r2SCAN+rVV10 predicts that an S atom (in C6H13S; bonded to C, and to Zr of the surface; accepting an H bond from O) of reacted HexSH (split into C6H13S (on Zr) and H (on O)) on hydroxylated (-111) face of monoclinic-phase ZrO2 bearing 4.5 bridging OH groups per square nanometer (coverage 0.75 per nm²) (remark: other products may be lower) has a S–C bond length of 1.83 angstrom, an adsorbate–surface S–Zr bond length of 2.66 angstrom, an acceptor···H separation in the H bond accepted from O–H of 1.95 angstrom and a vertical distance above the highest heavy atom of the adsorbate-free surface of 1.3 angstrom. r2SCAN+rVV10 predicts that an S atom (in C2H5S; bonded to C, and to N and Si of the surface) of reacted EtSH (split into C2H5S (on N and Si) and H (on Si)) on clean β-Si3N4(0001) slab (coverage 0.67 per nm²) (remark: the surface is metastable, as it has a lower form; other products may be lower) has a S–C bond length of 1.82 angstrom, an adsorbate–surface S–N bond length of 1.69 angstrom, an adsorbate–surface S–Si bond length of 2.36 angstrom and a vertical distance above the highest heavy atom of the adsorbate-free surface of 1.0 angstrom.